hybrid DFT (HSE06) gives Sr-site Hf (HfSr) in Sr4YSe5 (space group I4/m) (1/16 substitution) a substitution energy E_sub of 3.51 eV. MACE-MPA-0 (machine-learned potential) predicts that Au substituting for Ni in TiCoNiCu (space group Pmmm) (1 in 8) has a substitution energy E_sub of 0.76 eV. DFT (PBEsol) gives P substituting for C in YbNi2B2C (space group I4/mmm) (1 in 5) a substitution energy E_sub of 1.02 eV. WC gives Nb-site Bi (BiNb) (12-fold site) in Nb5Te4 (space group I4/m) (1/15 substitution) (remark: doubtful: it includes the strain energy of another functional's geometry) a substitution energy E_sub of 2.96 eV. hybrid DFT (HSE06) predicts that Au-site Ta (TaAu) (next to 10 Au and 2 Sn) in ζ′-Au5Sn (1/20 substitution) has a substitution energy E_sub of 0.72 eV. DFT (r2SCAN) gives Co substituting for As in Rh2Ni2AsP (space group P4mm) (1 in 4) a substitution energy E_sub of 2.50 eV. PET-MAD-S 1.6 (machine-learned potential) gives Bi substituting for Se (site 2 of 8) in V9Se8 (space group P1) (1 in 16) a substitution energy E_sub of 2.12 eV. hybrid DFT (HSE06) gives Ag-site Cu (CuAg) in Au3Ag (space group Cmmm) (1/8 substitution) a substitution energy E_sub of 0.10 eV. hybrid DFT (HSE06) gives Ge-site Mn (MnGe) in ZnGeO3 ilmenite (1/8 substitution) a substitution energy E_sub of 0.15 eV. DFT (r2SCAN) predicts that Mo-site Nb (NbMo) (6-fold site) in Mo3C2Si (space group P63/mmc) (1/24 substitution) (remark: doubtful: the cells may differ in a second way, such as a distortion that only some of them made, so their differences needn't come from the stated change) has a substitution energy E_sub of -1.79 eV. DFT (r2SCAN) gives Bi substituting for Ge in CaB2GeO6 (space group R-3) (1 in 4) a substitution energy E_sub of 3.55 eV. PET-MAD-S 1.6 (machine-learned potential) predicts that F-site Cl (ClF) in RaFAt (space group P4/nmm) (1/8 substitution) has a substitution energy E_sub of 2.36 eV. DFT (PBEsol) predicts that Al-site Sn (SnAl) (site 2 of 4) in Mo3Al8 (space group C2/m) (1/24 substitution) has a substitution energy E_sub of 1.17 eV. SCAN+rVV10 predicts that Au-site Li (LiAu) (8-fold site) in MgAu6 (space group P4/mmm) (1/24 substitution) (remark: doubtful: it includes the strain energy of another functional's geometry) has a substitution energy E_sub of -1.04 eV. rev-vdW-DF2 predicts that Ti-site Ta (TaTi) in CdI2-type TiTe2 (1/9 substitution) has a substitution energy E_sub of 1.32 eV. DFT (r2SCAN) gives Pt-site Pd (PdPt) (site 1 of 4) in CoPt7Ni6 (space group C2/m) (1/21 substitution) a substitution energy E_sub of 0.26 eV. r²SCAN+rVV10 gives Ge-site Si (SiGe) in YNi2GeP (space group I4mm) (1/5 substitution) a substitution energy E_sub of -0.49 eV. DFT (r2SCAN) predicts that P substituting for V in rutile VO2 (space group P42/mnm) (1 in 8) has a substitution energy E_sub of 1.85 eV. DFT (PBEsol) gives Cd substituting for Li in LiLa2AuO2Se2 (space group P-4m2) (1 in 4) a substitution energy E_sub of 2.69 eV. PET-OMat-S (machine-learned potential) gives Pt-site Ir (IrPt) in PtNiAl3 (space group P3m1) (1/6 substitution) a substitution energy E_sub of 0.38 eV. r²SCAN+rVV10 predicts that Cu substituting for Ag in Cs4Au3Ag (space group Pmm2) (1 in 4) (remark: doubtful: it includes the strain energy of another functional's geometry) has a substitution energy E_sub of 0.56 eV. DFT (PBEsol) gives As-site S (SAs) (site 4 of 4) in Ga5Al2As4Sb3 (space group Cm) (1/12 substitution) (remark: doubtful) a substitution energy E_sub of -0.06 eV. PET-OMat-S (machine-learned potential) predicts that Si-site Zn (ZnSi) (4-fold site) in Mo2CoNiSi2 (space group R3m) (1/8 substitution) has a substitution energy E_sub of 0.46 eV. hybrid DFT (HSE06) predicts that Cu-site Mn (MnCu) (5-fold site) in Sr2MgCu3As4 (space group C222) (1/9 substitution) (remark: doubtful: it includes the strain energy of another functional's geometry) has a substitution energy E_sub of 0.06 eV. AM05 predicts that W substituting for Ta in Ta2CoAl3 (space group R-3m) (1 in 8) has a substitution energy E_sub of 0.39 eV. r²SCAN+rVV10 gives Ti-site Cr (CrTi) (3-fold site) in epsilon-TiO (1/18 substitution) a substitution energy E_sub of 2.76 eV. hybrid DFT (HSE06) gives Mg-site Be (BeMg) in Mg2Cd3HgTe6 (space group P-4m2) (1/8 substitution) (remark: doubtful: it includes the strain energy of another functional's geometry) a substitution energy E_sub of 1.46 eV. DFT (r2SCAN) predicts that Au substituting for Si in Co2Si (space group Pnma) (1 in 8) has a substitution energy E_sub of 3.29 eV. hybrid DFT (HSE06) predicts that Cl-site S (SCl) (4-fold site) in Rb2AgBiCl6 (space group I4/m) (1/18 substitution) (remark: doubtful: it includes the strain energy of another functional's geometry) has a substitution energy E_sub of 2.77 eV. LAK gives Al-site Ta (Ta_Al) (site 2 of 2) in D022 VAl3 (1/27 substitution) (remark: doubtful: it includes the strain energy of another functional's geometry) a substitution energy E_sub of 1.58 eV. DFT (PBEsol) predicts that Cu-site Fe (FeCu) in Mg2NiCu (space group Fm-3m) (1/8 substitution) has a substitution energy E_sub of 1.22 eV. DFT (PBEsol) gives Al substituting for Sn (next to 3 S and 3 Te) in Pb3Sn2S2Te3 (space group Cm) (1 in 6) a substitution energy E_sub of 0.08 eV.